Simulation summary

polar orthorhombic Hf0.5Zr0.5O2(111) thin film (space group Pca2_1) with platinum (111) top and bottom electrodes shorted together, 6 cation planes thick, ordered alloy, fcc Pt strained to fit the film, abrupt single-domain model, polarization counted from cubic fluorite, with 1/2 O added and 1/2 H added for each outermost cation at its top interface, polarized toward the top interface, at the interface that the polarization points toward; r2SCAN+rVV10 (remark: not checked against measurements; an electrode reconstructed; the film reconstructed here); areal density of O-H bonds 4.4 per nm²; shortest length of O-H bonds 0.98 Å; mean length of O-H bonds 0.99 Å